Computed values

## Ge interstitial in a-Ni50Ta50, seeded in the largest open-volume sites and relaxed, site-averaged
r2SCAN results
remark: a learned potential made the glass
QB(Ge), relaxed site: -0.74 e
Bader atomic volume of Ge in the relaxed resting position: 16.1 Å3
magnetic moment of Ge at rest: 0 μB
distance from Ge to its nearest neighbor at rest: 2.36 Å

## isolated Ge atom dissolved interstitially in a-C:H (H atomic fraction 36%), q = 0, mean over supercells
r2SCAN results
remark: the glass is a bond-switching model
Q_Bader(Ge) at the initial minimum of the migration path: 0.68 e
M_tot at the migration IS: 0.0 μB
nearest-neighbour distance of Ge in the initial state of migration: 1.81 Å
distortion energy of the amorphous matrix in the initial state of migration: 2.37 eV

## bare Ge(100) in the p(2×2) buckled-dimer reconstruction, surface Ge atom (bonded to 3 Ge, and to N of the adsorbate; 0.6 Å below the adsorbate-free surface's top heavy atom) beside the adsorbed product of the step SiH(NMe2)3 → SiH(NMe2)2* + NMe2*, at a coverage of 0.78/nm²
r2SCAN on r2SCAN+rVV10 geometries results
remark: the product may have lower forms
Bader charge on Ge in the ground state: 0.27 e
final-state Bader charge of Ge, including the core-hole charge: 0.04 e